Simulation summary

- InGaZnO4 quenched into the amorphous state at 3 K ps⁻¹, nearest metal to an H on metal at an O vacancy holding one H (charge +1): HSE06 on r2SCAN geometries (remark: such values missed their lab check; a learned potential made the glass; some sites include a lasting rearrangement of the glass) arithmetic mean of the unsigned ⁶⁷Zn quadrupole couplings C_Q (eQV_zz/h) at 7 such zinc sites 22.8 MHz, smallest absolute ⁶⁷Zn NQCC (C_Q) of 7 sites with Zn in that position 9.7 MHz, 7-site maximum of the magnitude of C_Q = eQV_zz/h for Zn-67 where the atom in question is Zn 31.1 MHz, 1σ scatter of absolute ⁶⁷Zn C_Q values over 7 sites occupied by Zn 7.4 MHz